crystal	space group	case	theory	result
Lu$_6$TeO$_{12}$	R$\bar{3}$	on the lattice of Y6TeO12	DFT (r2SCAN)	lowest zone-center optical phonon frequency (negative if imaginary) 77.94 cm-1
CsHF	C2/m	at 4.5 GPa	DFT (r2SCAN)	lowest zone-center optical phonon frequency (negative if imaginary) 32.63 cm-1; direction-averaged optical dielectric constant 2.429; directionally averaged long-wavelength refractive index 1.558